Calculated properties

Crystal	Symmetry	Case	Method	Remark	Computed band gap [eV]	experiment
Ti6PtAu	Pm-3	-	MS-B86bl	-	0.00	-
Ta2WMoSe8	P3m1	-	hybrid DFT (HSE06)	-	0.00	-
Si2CGe	P63mc	biaxially strained by -1.5% in the (0001) plane	DFT (PBEsol)	-	0.00	-
Ga2NP	Pmc21	-	M06-HF	-	6.21	-
LiAg3I4	I-42m	biaxially strained by +2% in the (001) plane	hybrid DFT (HSE06)	-	3.03	-
Ba2MgTeO6	C2/m	using the Sr2MgTeO6 cell parameters	hybrid DFT (HSE06)	-	4.69	-
chalcopyrite-type CuPN2	-	-3.6% strain along [001], no Poisson relaxation	DFT (LDA)	-	1.73	-
RbLiMgCl4	I4mm	-	hybrid DFT (HSE06)	-	5.39	-
Be3CdZn3Se7	R3m	using the Be3CdZn3S7 cell parameters	vdW-DF3-opt2	-	1.49	-
Ta2WO8	Cm	-	HISS	-	3.82	-
SrSnO3 (strontium stannate)	C2/m	using the CaSnO3 cell parameters	GW (G₀W₀@r2SCAN)	-	4.39	unstrained SrSnO3 (perovskite, Pnma): optical gap = 4.06 eV
MgCdO2	R-3m	biaxially strained by +2% in the (0001) plane	mBEEF	-	1.88	-
Cd2SnO4	Pbam	-	B1WC	-	1.86	-
GaAl3PAs3	Cm	using the GaAl3PSb3 cell parameters	rMS-RPBEl	doubtful: the cell isn't fully relaxed	0.68	-
V2Cu3Ir3	P-6m2	using the V2Ru3Ir3 cell parameters	hybrid DFT (HSE06)	-	0.00	-
TiV2C	Cmcm	-	hybrid DFT (HSE06)	-	0.00	-
LaY2LuO6	P3m1	-	DD-r2SCANH	-	6.44	-
IrPt4	I4/m	[110] axis strained uniaxially by +2%	MS-PBEl	-	0.00	-
SrCa2In2As4	C2/m	-	TM	-	0.43	-
BeZnPb2P2As2	P1	-	optB86b-vdW	-	0.00	-
K2MgH3F	Immm	at 6 GPa	r2SCAN+D4	-	4.39	-
MnFeSe2	P-4m2	-	hybrid DFT (HSE06)	-	0.00	-
Ta3WCN3	Pm	-	hybrid DFT (HSE06)	-	0.00	-
W5Mo	P4/mmm	using the Nb5Mo cell parameters	vdW-DF2	-	0.00	-
InGaAl2N4	C2/m	at 4 GPa	MGGAC	-	3.45	-
CuNbO3	C2/m	biaxially strained by -1.5% in the (100) plane	AM05	-	1.10	unstrained CuNbO3 (C2/m): band gap = 2.0 eV (approximate value)
BiF3 (bismuth trifluoride)	Cmcm	-	PBEsol+D3(BJ)	-	4.72	-
Bi2TlO4F	C2/m	-	TASK	-	2.38	-
CuP	Cmcm	using the RuP cell parameters	mBEEF	-	0.00	-
AuPd4In	P3m1	using the AuAg4In cell parameters	AM05	-	0.00	-
LuAgS2	C2	-	rVV10	-	1.28	-
Mo6PtAl	Pm-3	-	DFT (LDA)	-	0.00	-